* MnS [#136]: mTASK maximum spin magnetic moment on a single atom 4.381 μB; vs experiment: MnS (α, Fm-3m): ordered moment = 5 μB (for Mn, low temperature, neutron diffraction)
* C₅H₅BrNO₄Re [#2]: DFT (LDA) theoretical energy band gap 2.93 eV
* Sc4AgNi2Hg [R-3m]: DFT-HSE06 heat of formation -0.38 eV per atom
* Mg4Sc5Ni [P4/mmm], +2% uniaxial strain along [001]: DFT-HSE06 volume 22.1 Å³ per atom
* CaPtS3 [P63/mmc]: DFT-HSE06 theoretical direct gap Eg,dir 1.434 eV
* Ba2SrI6 [P-62m], +1.6% uniaxial strain along [11-20], other dimensions held: DFT-PBEsol theoretical energy band gap 2.65 eV
* RhPd3 [Pmmn]: MACE-MPA-0 (machine-learned potential) incompressibility 158 GPa
* SrYF₅ [#123]: G0W0+BSE Eb (lowest direct exciton) 1.188 eV, lowest bright exciton energy 8.686 eV, refractive index at λ = 589 nm from the Bethe–Salpeter equation 1.610
* AcCd₂BiO₆ [#146], under biaxial strain of -1.2% in the (0001) plane: DFT-r2SCAN strain energy Es 3.105 meV atom⁻¹, direction-averaged in-plane stress σip (positive for tension) -2.586 GPa
* ordered Mg₀.₂Cd₀.₄Hg₀.₄S [#160], at 6 gigapascals: revTPSS hole conductivity effective mass (directional harmonic mean) 0.266 m_0
* PdNi₂CuIn₂ [#65]: vdW-DF-C09 electronic density of states near the Fermi level (within about 0.2 eV) 0.687 states/eV per atom
* Sc₃Sb₂Te [#194]: DFT-PBEsol heat of formation -1.09 eV per atom